Q: What does a mean-field microkinetic model on r²SCAN+rVV10//rev-vdW-DF2 (worse than guessing on published processes) give for three-step thermal ALD of CoSi2 with Co2(CO)8, Si2Cl6 and H2 pulses, in that order, on Si-terminated CoSi2(111) (doses: 10 Pa for 2 s then 100 Pa for 10 s then 100 Pa for 10 s, with 5 s purges) (remark: this model missed its lab check; growth from the precursor alone may be false; the model has no sink for the precursor's carbon, so any that stays limits growth; no growth of CoSi2, with solid SiC favoured; that may be false, as this functional puts deposition too far uphill)?
A: The net growth per cycle of cobalt at a deposition temperature of 100 °C is 0.00 atoms/nm² and the net growth per cycle of silicon at a deposition temperature of 100 °C is 0.00 atoms/nm².

Q: What does r²SCAN+rVV10 give for the band of the rock of NH2 bonded to two Si (one mode per cell) at the reacting site before the step N-MoF5* + NH3 → N-MoF4(NH2)* + HF (earlier: MoF6 binds at N-H and loses F as HF; one surface proton had also moved) on β-Si3N4(0001) with 6.0 NH2/nm² and 6.0 NH/nm² (computational cell 1.5 nm² in area) (remark: such values missed their lab check in r2SCAN+rVV10; less sure, as it couples to atoms that were held)?
A: The harmonic frequency ω is 774 cm⁻¹.

Q: What does r²SCAN give for the CsCl-type NiAl(110) / 4 atomic planes of bcc W(110) / CsCl-type NiAl(110) junction (bottom-up layer order, 4:6:4 surface meshes in the common cell, largest strain 2.9%, in-plane misorientation of close-packed rows 16° between layers 1 and 2 and 16° between layers 2 and 3) (remark: an idealized interface)?
A: The interlayer spacing (between the W and the upper NiAl) is 2.27 Å, the closest W–Al contact between the tungsten layer and the NiAl above it is 2.69 Å and the closest W–Ni contact between the tungsten layer and the NiAl above it is 2.58 Å.

Task: estimate the HSE result for N on O's site next to a vacancy of O in monoclinic HfO2 [P21/c] (in its lowest form at each charge) (remark: its two charges lie on unlike sites or axes; not checked against measurements).
Answer: acceptor ionization energy (−1/0) 4.42 eV, ∂(ε(0/-1) − E_VBM)/∂P 7 meV/GPa and pressure coefficient of the energy separation from the (0/-1) level up to the CBM -6 meV/GPa

Task: estimate the RPBE//r²SCAN+rVV10 result for the reaction Mo(C6H6)2 → C12H11Mo* + H* (by C-H scission) on bare TiSi2(001) in the C54 phase (1.57 nm² of surface per supercell) (remark: not checked against measurements; a structure isn't fully relaxed; the slab has a lower form).
Answer: ΔE_rxn (separated reactants → adsorbed products) -0.82 eV

Q: What does HSE06 ΔSCF on r²SCAN geometries give for an O atom (neighbours Ga at 1.88 Å (which has 4 O), Ga at 1.94 Å (5 O), In at 2.12 Å (5 O); 2.93 Å from the defect) at an O vacancy (charge 0; the missing O was bonded to 3 In and 1 Ga; nearest metals Ga at 1.6 Å, In at 1.9 Å, In at 2.4 Å, In at 2.5 Å and In at 3.7 Å) in a-In-Ga-O (cation ratio In:Ga = 3:1) (remark: not checked against measurements; a learned potential made the glass)?
A: The ΔEB(O 1s) with respect to the pristine-film O average is 0.22 eV.

Task: estimate the r²SCAN on r²SCAN+rVV10 geometries result for a freestanding Hf0.5Zr0.5O2 membrane with (110) faces and 8 cation layers, derived from the monoclinic P21/c polymorph (Hf/Zr alternating plane by plane, after adsorption of 2 H2O per side per 38 Å² cell) (remark: the same calculation in r2SCAN+rVV10 missed its lab check).
Answer: surface energy σ (mean of both faces, relative to the crystal and free H2O at 0 K) 0.2 J/m2 and integral adsorption energy per H2O, starting from the uncovered film (negative for exothermic uptake) -1.666 eV

Task: estimate the r²SCAN+rVV10//rev-vdW-DF2 result for CH4 on Al/Ir-terminated IrAl(110) (remark: the same calculation in rev-vdW-DF2 missed its lab check).
Answer: surface binding energy of the adsorbate, Eb (negative if bound) -0.14 eV

Task: estimate the r²SCAN on r²SCAN+rVV10 geometries result for a C atom (bonded to 3 H and C; one of 3 alike) of intact adsorbed AlEt3 on Si(100)-(2×1), with one OH and one H on each dimer, and every OH on the same side of the row (coverage 0.85 per nm²).
Answer: net Bader charge of the carbon atom in the ground state -0.01 e, Bader charge of C with the core hole (hole charge included) -1.09 e, adsorbate Bader electron gain in the core-hole state (overstates charge transfer) 0.07 and peak-to-peak variation of the initial-state carbon 1s shift among like atoms 0.09 eV

Task: estimate the r²SCAN result for substitutional V solute on the Nb site at a coherent (112) twin boundary in Nb [Im-3m] (with an in-plane translation away from the ideal structure).
Answer: local magnetic moment on V in the site adjacent to the fault plane 1.39 μB and local magnetic moment on V in the bulk-like region away from the fault 1.53 μB

Q: What does r²SCAN give for orthorhombic Pca2_1 Hf0.5Zr0.5O2 with Al and Sc on 3.12% and 3.12% of the cation sites and compensating V_O on 1.56% of the O sites (fully relaxed, single Hf15Zr15AlScO63 SQS) (remark: not checked against measurements)?
A: The average ion-clamped dielectric constant ε∞ is 4.78.

Task: estimate the HSE06 + Boltzmann transport with a constant mean free path result for CuLaMg4 [P-62m] (at the r2SCAN equilibrium geometry) (remark: not checked against measurements).
Answer: transverse ordinary magnetoresistance Δρ/ρ0 (three-axis mean, B × mean free path = 100 T·nm) 4.4 %, transverse ordinary magnetoresistance Δρ/ρ0 (three-axis mean, B × mean free path = 1000 T·nm) 87 %, three-axis-averaged longitudinal orbital magnetoresistance at Bλ = 100 T·nm 2.5 % and three-axis-averaged longitudinal orbital magnetoresistance at Bλ = 1000 T·nm 37 %

Q: What does r²SCAN with semicore states give for a Ga atom (bonded to 4 O at 1.80 to 1.86 Å) in a-In-Ga-O (cation ratio In:Ga = 1:2) (quenched structure 1, no defects) (remark: such values missed their lab check; a learned potential made the glass)?
A: The ⁷¹Ga C_Q is 21.6 MHz.

Task: estimate the LAK on r²SCAN geometries result for an O atom (bonded to 3 In at 2.06 to 2.09 Å) in amorphous In-Ga-Zn oxide (In:Ga:Zn = 10:1:1) (defect-free, quenched sample 3) (remark: such values missed their lab check; a learned potential made the glass).
Answer: NQCC C_Q for ¹⁷O 4.40 MHz

Task: estimate the HISS + one-dimensional multiphonon theory with HSE06 coupling result for Ni replacing Si in zinc blende Si0.5Ge0.5 (ordered alloy, total magnetic moment 1 μB for q = -1 and 2 μB for q = -2) (remark: the spin is unsure; the carrier changes its orbital on the way; from an extrapolated curve; other routes probably dominate; such values missed their lab check badly, and real capture can be far faster).
Answer: hole capture cross section by direct multiphonon emission at 300 K for the defect in charge state -2 2.6e-22 cm²

Task: estimate the HSE result for substitutional N at the O site in amorphous In2O3 (at an O site with original In–O bond lengths of 2.04, 2.05 and 2.10 Å) (remark: a learned potential made the glass; not checked against measurements, and a related check on crystals missed; a single hole may be bound too weakly; one site in one model; may include the glass's own relaxation).
Answer: correlation energy U including structural relaxation -0.58 eV

Q: What does ωB97M-V/SMD//B3LYP-D4 give for the wet-etch step in which aqueous F⁻ breaks the Si-H bond on silicon (modeled as the cluster SiH(SiH3)2-H) (1 further explicit water, etchant at 1 mol/L, associative path) (remark: this method missed its lab check; with so few waters the separated reactants lie too high, so the etchant seems too reactive)?
A: The electronic part (gas phase) of the Gibbs activation barrier at 25 °C is 20.5 kJ/mol, the continuum solvation correction ΔΔG_solv to the free-energy barrier at 25 °C is 37.7 kJ/mol, the ZPE correction to the activation free energy at 25 °C is -20.9 kJ/mol, the thermal enthalpy term in the activation free energy at 25 °C is 4.5 kJ/mol and the contribution of the entropy of activation to ΔG‡ at 25 °C (−TΔS‡) is 30.3 kJ/mol.

Task: estimate the HSE06 (partly with r²SCAN force constants) + T-matrix and Boltzmann transport result for Sb replacing Al in zinc blende AlP [F-43m] (neutral charge state, defect density 1×10²⁰ cm⁻³) (remark: the same calculation in r2SCAN missed its lab check; from a small supercell, whose images affect the defect strongly; rough, as an atom is too loosely held to be harmonic; the force constants are rough).
Answer: average rate of phonon scattering by defects at 1 THz 26 ns⁻¹, average rate of phonon scattering by defects at 1.5 THz 610 ns⁻¹, average rate of phonon scattering by defects at 2 THz 77 ns⁻¹, average rate of phonon scattering by defects at 3 THz 160 ns⁻¹, average rate of phonon scattering by defects at 4 THz 130 ns⁻¹ and average rate of phonon scattering by defects at 6 THz 90 ns⁻¹

Task: estimate the r²SCAN on r²SCAN+rVV10 geometries result for the reaction Si-C + HF → Si-F + H-C of one molecule with one Si-C bond in amorphous SiBCN with 8 at.% H (Si28B24N54C8H10 model) (for one 1.82 Å bond between the attacked Si (bound to 3 N, 1 C) and the leaving C (bound to 1 B, 2 Si, at 106° and 133° to the bond), selected for a low-energy transition state) (remark: not checked against measurements; the glass is a bond-switching model; other bonds change too; this glass's gap and easiest reactions may be those of defects; counted from a lower form of the glass).
Answer: reactant complex energy with respect to the isolated molecule and the empty glass -0.63 eV

Q: What does CCSD(T)//ωB97X-D3(BJ) give for the GeHBr2 + H⁺ + 2e⁻ channel in the electron ionization of gas-phase GeH2Br2 (remark: not checked against measurements)?
A: The thermochemical threshold at 0 K is 17.00 eV.

Task: estimate the BEEF-vdW on rev-vdW-DF2 geometries result for an ordered monolayer of the thiol C4H10S (R-SH → RS* + ½ H2, R = butyl) on pristine (111) facet of Ag (5.56 × 10¹⁴ molecules/cm², 2 per cell) (remark: not checked against measurements).
Answer: substrate work function before coating 4.65 eV

Task: estimate the r²SCAN+rVV10 result for HfO2:Fe (Pca2₁, 6.25% cation-site substitution, 1.56% of O sites vacant for charge balance) (fully relaxed (zero stress), one Hf30Fe2O63 SQS realization, single ferroelectric domain, Voigt axes 1 ∥ long lattice vector and 3 ∥ P counted from fluorite) (remark: not checked against measurements).
Answer: C11 358 GPa, C22 392 GPa, C33 393 GPa, C23 125 GPa, C13 100 GPa and C12 133 GPa

Task: estimate the a collision-limit estimate on PBE0-D3(BJ) result for the gas-phase reaction InMe2(hfac) → InMe2 + hfac (hfac: hexafluoroacetylacetonato) (remark: not checked against measurements).
Answer: common logarithm of an upper bound on the high-pressure-limit rate constant in s⁻¹ at 200 °C -26.0, common logarithm of an upper bound on the high-pressure-limit rate constant in s⁻¹ at 300 °C -17.9 and common logarithm of an upper bound on the high-pressure-limit rate constant in s⁻¹ at 400 °C -12.2

Task: estimate the r²SCAN+rVV10//rev-vdW-DF2 result for the reaction CH3N(CH2)CHCHNCH3* → CH3N(CH)CHCHNCH3* + H* on Co/Si-terminated CoSi(100) (remark: the same calculation in rev-vdW-DF2 missed its lab check; the slab's lower magnetic state isn't used).
Answer: Ea from the adsorbed reactant 0.62 eV

Q: What does scalar-relativistic Hartree-Fock give for a homonuclear pair of neutral arsenic atoms in isolation (lowest electronic state found, head-on collision, vs. center-of-mass energy) (remark: not checked against measurements)?
A: The r_min at 1000 eV is 0.596 Å and the r_min at 3000 eV is 0.4147 Å.

Task: estimate the DFT-LDA result for Hf0.5Zr0.5O2:Dy (Pca2₁, 18.8% cation-site substitution, 4.69% of O sites vacant for charge balance) (fully relaxed, single Hf13Zr13Dy6O61 SQS) (remark: not checked against measurements; the polar phase is strongly distorted; a more distorted form of the stress-free polar phase is lower).
Answer: a-axis lattice constant 5.172 Å, b-axis lattice parameter 5.086 Å and lattice parameter c 5.087 Å

Q: What does PBEsol + Landauer transport give for Cl on the Ni site at the Σ3 (111)[1-10] symmetric tilt grain boundary of CsCl-type NiAl (solute coverage 1.76 atoms/nm²) (remark: the same calculation in r2SCAN missed its lab check on pure metals' clean boundaries; may not be converged)?
A: The solute-induced increase in specific grain boundary resistance is 0.39 fΩ m², the areal resistance is 1.07 fΩ m², the mean electron reflection probability is 53.6 % and the Landauer conductance per unit area is 0.5018 ×10¹⁵ S/m².

Q: What does rev-vdW-DF2 give for Ir(cyclo[C(CHCH3)CHCHCHCH])(cod) adsorbed on Ir(111) (cod: 1,5-cyclooctadiene)?
A: The shortest Ir(adsorbate)–Ir(surface) bond length is 2.57 Å, the smallest bond length between C of the adsorbate and Ir of the surface is 2.09 Å, the longest carbon-carbon bond length in the adsorbate is 1.54 Å and the largest Ir-C bond length inside the adsorbate is 2.23 Å.

Q: What does r²SCAN+rVV10 with PBEsol's Born charges and ε∞ give for rutile-type TiO2 with 1 Al and 1 V substituted on the Ti sublattice per 8-formula-unit cell (minimum-energy configuration among those tried, relaxed to σ = 0, SG P1, ideal rutile axes a ≤ b, one domain, 0 K, constant strain) (remark: this method missed its lab check; the cell is polar, so this may be a frozen ferroelectric's response; undoped rutile TiO2 comes out much too soft)?
A: The differential permittivity along c averaged over fields from −1 to +1 MV/cm is 63.0, the induced polarization P_ind at E = 1 MV/cm (along c, stiffer polarity) is 5.46 μC/cm2, the stored energy density at 1 MV/cm along c (stiffer field polarity) is 2.73 J/cm³, the induced dipole moment per unit volume at 1 MV/cm along +c or −c, whichever is dielectrically softer is 5.52 μC/cm2 and the stored energy density W at E = 1 MV/cm (E ∥ c, softer sense) is 2.76 J/cm³.

Q: What does scalar-relativistic r²SCAN give for a pair of neutral Ca and Br atoms in vacuum (putative electronic ground state)?
A: The ΔE from the lowest to the next-lowest electronic configuration found at R = 1.2 Å is 0.12 eV and the ΔE from the lowest to the next-lowest electronic configuration found at R = 1.3 Å is 0.20 eV.

Q: What does r²SCAN-D4/SMD//B3LYP-D4 give for the aqueous cleavage of the Si-N bond of Si(NH2)(OH)2-NH2 (a cluster model of silicon nitride) by H3PO4 (3 further explicit waters, etchant at 1 mol/L, associative path) (remark: this method missed its lab check; ωB97M-V's Si-N barriers are far below those from measured etch rates)?
A: The overall free-energy barrier ΔG‡ (25 °C, largest climb from the reactants or any earlier minimum) is 35.8 kJ/mol and the log10(k_Eyring/s⁻¹) per bond at 25 °C with 1 mol/L etchant is 6.5.

Task: estimate the HSE06 at r²SCAN's lattice result for F replacing O in monoclinic O2Zr [P21/c] (charge state +1, 3-fold coordinated O site, C1 symmetry).
Answer: average F–Zr bond length over 2 bonds to the defect F 2.185 Å